{"formula": "monoclinic Sn2MoHfS8", "sg": "C2/m", "xc": "BEEF-vdW", "remark": "doubtful: it includes the strain energy of another functional's geometry", "heat of formation [eV/atom]": -0.69}